DFT results

Task: estimate the EAM (force field) result for TiNiPd2 in P4/mmm.
Answer: highest zone-centre vibration of the computed cell 287.5 cm⁻¹ and energy of mixing from TiNi3 and TiPd3 in the Pm-3m structure 29.61 meV/atom

Task: estimate the PET-MAD-S 1.6+D3(BJ) (machine-learned potential) result for SrMgZn2H4F4 in Cmmm.
Answer: highest zone-centre vibration of the computed cell 1796 cm⁻¹

Q: What does DFT-PBEsol give for Sc6TeO12 in R-3?
A: The highest zone-centre vibration of the computed cell is 730.1 cm⁻¹.

Q: What does DFT (r2SCAN) give for gadolinium oxyselenide (Gd2O2Se) in P-3m1?
A: The highest zone-centre vibration of the computed cell is 492.7 cm⁻¹ and the largest spin moment on one atom is 6.924 μB.

Q: What does PET-MAD-S 1.6 (machine-learned potential) give for Rb2KPdCl5F in Cm?
A: The highest zone-centre vibration of the computed cell is 447.2 cm⁻¹ and the energy of mixing from Rb2KPdF6 and Rb2KPdCl6 in the I4/m structure is -1.996 meV/atom.

Task: estimate the MACE-MPA-0 (machine-learned potential) result for Ca2SbAu in I4/mmm.
Answer: highest zone-centre vibration of the computed cell 168.3 cm⁻¹

Task: estimate the DFT-PBEsol result for Zn3HgS4 in P-43m.
Answer: highest zone-centre vibration of the computed cell 315.1 cm⁻¹ and energy of mixing from ZnS and HgS in the F-43m structure 16.77 meV/atom

Q: What does hybrid DFT (HSE06) give for ZnGaAlSO3 in P1?
A: The highest zone-centre vibration of the computed cell is 741.9 cm⁻¹ and the energy of mixing from ZnGaAlS4 and ZnGaAlO4 in the I-4 structure is 26.19 meV/atom.

Task: estimate the MACE-MPA-0 (machine-learned potential) result for pyrite-type silica in Pa-3.
Answer: highest zone-centre vibration of the computed cell 798.8 cm⁻¹

Q: What does HSE06+D3(BJ) give for BrI in Cmcm (remark: doubtful: it relaxed to a cell whose proportions differ from the given one's by over 8%)?
A: The highest zone-centre vibration of the computed cell is 178.6 cm⁻¹.

Q: What does DFT (r2SCAN) give for SbScO3 in R3m?
A: The highest zone-centre vibration of the computed cell is 732.8 cm⁻¹.

Task: estimate the hybrid DFT (HSE06) result for Cs2K2Mg4Sb3As in I4mm.
Answer: highest zone-centre vibration of the computed cell 286.4 cm⁻¹ and energy of mixing from CsKMg2Sb2 and CsKMg2As2 in the P4mm structure 10.14 meV/atom

Q: What does MACE-MPA-0 (machine-learned potential) give for Nb5Co in P2/m?
A: The highest zone-centre vibration of the computed cell is 226.0 cm⁻¹.

Task: estimate the hybrid DFT (HSE06) result for Zr2TiPt3GeSi2 in Imm2.
Answer: highest zone-centre vibration of the computed cell 345.1 cm⁻¹ and energy of mixing from Ti3Pt3GeSi2 and Zr3Pt3GeSi2 in the Imm2 structure 8.911 meV/atom

Q: What does hybrid DFT (HSE06) give for Cd3SbCl3 in Pm?
A: The highest zone-centre vibration of the computed cell is 233.2 cm⁻¹.

Task: estimate the GAM result for low-cristobalite AlPO4 in C2221.
Answer: highest zone-centre vibration of the computed cell 1208 cm⁻¹

Task: estimate the r2SCAN+D3(BJ) result for RbTaOI2Br2 in C2.
Answer: highest zone-centre vibration of the computed cell 575.7 cm⁻¹ and energy of mixing from RbTaOBr4 and RbTaOI4 in the C2 structure -0.002 meV/atom

Task: estimate the HSE06+D3 result for AlAsSiSe in P3m1.
Answer: highest zone-centre vibration of the computed cell 506.9 cm⁻¹

Q: What does DFT (r2SCAN) give for zinc-blende GaSb in F-43m?
A: The highest zone-centre vibration of the computed cell is 223.1 cm⁻¹.

Q: What does DFT (r2SCAN) give for SrCoO2 in P3121?
A: The highest zone-centre vibration of the computed cell is 620.0 cm⁻¹ and the largest spin moment on one atom is 2.450 μB.

Task: estimate the DFT (r2SCAN) result for zinc-blende gallium nitride.
Answer: highest zone-centre vibration of the computed cell 551.2 cm⁻¹

Task: estimate the DFT-PBEsol result for CoGa in R-3m.
Answer: highest zone-centre vibration of the computed cell 258.5 cm⁻¹, Poisson's ratio (Hill average) 0.333, longitudinal speed of sound in a polycrystal 5.703 km/s, transverse speed of sound in a polycrystal 2.851 km/s and elastic Debye temperature 422.5 K

Q: What does DFT (r2SCAN) give for Sc8Si3C3 in C2?
A: The highest zone-centre vibration of the computed cell is 554.6 cm⁻¹.

Q: What does hybrid DFT (HSE06) give for La2LuScO6 in P21/c?
A: The highest zone-centre vibration of the computed cell is 649.9 cm⁻¹ and the energy of mixing from LaLuO3 and LaScO3 in the Pnma structure is 7.117 meV/atom.